Ba2LaTaO6 [P21/c] was studied in r2SCAN, where its static dielectric constant ε0 equals 38.1. Measurements on Ba2LaTaO6 (phase not stated) find a static permittivity of 37.1 (ceramic, microwave frequency).

Within r2SCAN, NaLuRuH6 [F-43m] is found to have a static dielectric constant ε0 of 12.4.

Within r2SCAN, Rb3Bi3Te2SSe3 [Cm] is found to have a static dielectric constant ε0 of 44.1.

Within r2SCAN, Au2HPS4 [P1] is found to have a static dielectric constant ε0 of 5.5.

HgMoO4 [C2/c] (uniaxial strain ε = +1.6% along [100]) was studied in PBEsol, where its static dielectric constant ε0 equals 13.6.

Na2HgSe2 [I4/mmm] (biaxial ε∥ = +0.8%, (001) plane) was studied in r2SCAN, where its static dielectric constant ε0 equals 7.2.

Within SG4, CsKTe [P42/mmc] is found to have a static dielectric constant ε0 of 7.7.

LaScCu2O4 [P-3m1] was studied in r2SCAN, where its static dielectric constant ε0 equals 22.7.